crystal & symmetry & method & result \\
\hline
γ′-GaSe & - & r2SCAN+rVV10 & nearest neighbours (Ga–Ga) 2.42 Å; nearest neighbours (Ga–Se) 2.46 Å \\
WMo2Se4S2 & P3m1 & r2SCAN+rVV10 & nearest neighbours (W–S) 2.43 Å; nearest neighbours (Mo–Se) 2.52 Å \\
BaBiO(AsO4) & P-1 & r²SCAN & nearest neighbours (As–O) 1.67 Å; nearest neighbours (Bi–O) 2.08 Å; nearest neighbours (Ba–O) 2.67 Å \\
SrCu2O2 & I4_1/amd & r²SCAN & nearest neighbours (Cu–O) 1.83 Å; nearest neighbours (Sr–O) 2.45 Å \\
Sr3CrTi2O9 & C2/m & r2SCAN+U & nearest neighbours (Cr–O) 1.89 Å; nearest neighbours (Ti–O) 1.92 Å; nearest neighbours (Sr–O) 2.70 Å \\
TiCl3 & C2/c & r2SCAN+U+rVV10 & nearest neighbours (Ti–Cl) 2.38 Å \\
hilgardite-type Sr2B5O9Cl & - & r²SCAN & nearest neighbours (B–O) 1.35 Å; nearest neighbours (Sr–O) 2.50 Å; nearest neighbours (Sr–Cl) 2.96 Å \\
Sr2GdSbO6 & P2_1/c & r²SCAN & nearest neighbours (Sb–O) 1.99 Å; nearest neighbours (Gd–O) 2.27 Å; nearest neighbours (Sr–O) 2.53 Å \\